{"compound": "amorphous In-Ga-Zn oxide (In:Ga:Zn = 1:2:1)", "system": "O atom (of a hydroxyl; neighbours Zn at 1.94 Å (which has 4 O), Ga at 1.96 Å (5 O), Zn at 2.23 Å (5 O); H at 0.978 Å; 0.98 Å from the defect) at interstitial H (charge +1; as a hydroxyl; nearest metals Ga at 2.3 Å, Zn at 2.4 Å, Ga at 2.5 Å, Zn at 2.7 Å and Ga at 2.9 Å), 1 eV broadening, energy scale calibrated to ZnO's measured peak", "method": "LAK with a full core hole on r²SCAN geometries", "remark": "such values missed their lab check; a learned potential made the glass", "leading-edge position of the O K-edge XAS at σ_abs = 0.25 Mb [eV]": 534.27, "E_centroid (O K-edge XAS, 528–548 eV) [eV]": 539.57, "O K-edge XANES peak energy (peak 1 of 3) [eV]": 536.1, "hν at the 2nd of 3 O K-edge absorption maxima [eV]": 538.2, "energy of the 3rd of 3 absorption maxima at the oxygen K edge [eV]": 544.5}